First-principles data

[r2SCAN] Ge1 P1 Ru2 Y1 (I4mm): density of states within about 0.4 eV of the Fermi level = 0.352 states/eV per atom
[r2SCAN] Au3 Cu1 In2 Sn3 (P3m1), neutral In monovacancy (4-fold site), 36-site supercell: density of states within about 0.4 eV of the Fermi level = 0.356 states/eV per atom
[SOGGA] In1 Pt5 (C2/m), neutral Pt monovacancy (site 3 of 3), 36-site supercell: density of states within about 0.4 eV of the Fermi level = 0.885 states/eV per atom
[TASK] Ir6 Mo1 V1 (P6̄m2): density of states within about 0.4 eV of the Fermi level = 0.511 states/eV per atom
[WC] Co1 Ru1 Si2 Y2 (P4̄m2), neutral Y monovacancy, 24-site supercell: density of states within about 0.4 eV of the Fermi level = 0.628 states/eV per atom
[r2SCAN] Al4 Cu1 Ni2 (R3m): density of states within about 0.4 eV of the Fermi level = 0.454 states/eV per atom
[r2SCAN] Au1 Pt12 Sb3 (P4/mmm), Fe dopant on a Pt site (site 1 of 5), 1 in every 24 substituted: density of states within about 0.4 eV of the Fermi level = 0.476 states/eV per atom, spin polarisation near the Fermi level = -8.42 %, net spin moment of the cell = 3.605 μB, largest spin moment on one atom = 3.522 μB
[r2SCAN+rVV10] Co8 Zn1 Zr3 (Cm): density of states within about 0.4 eV of the Fermi level = 0.876 states/eV per atom, spin polarisation near the Fermi level = -39.71 %, largest spin moment on one atom = 1.552 μB